SiH2(OH)–GeH3 + H3O⁺(aq) (Si–Ge acid hydrolysis, SiGe cluster model), 3 extra explicit H2O, [etchant] = 1 M, direct route, no adduct by ωB97M-V/SMD//B3LYP-D4 (remark: this method missed its lab check; in ωB97M-V/SMD it lies below a neighboring minimum, so is no barrier from that side; probably too high, as the hydronium must stay beside the bond) => Gibbs free energy of TS2 (2 H transfers) relative to the separated reactants at 25 °C 109.0 kJ/mol
Br2-induced oxidation in water of the In–Sb linkage in an InCl2(H2O)–SbH2 cluster representing InSb, multistep oxidation in 1 M etchant with 3 extra explicit solvent waters by ωB97M-V/SMD//B3LYP-D4 (remark: this method missed its lab check; the vibrations don't confirm a saddle; includes the metal's uptake of water; the metal may hold too few waters) => free energy of the second transition state (In–Sb bond breaking) relative to the isolated reactants at 25 °C -164.2 kJ/mol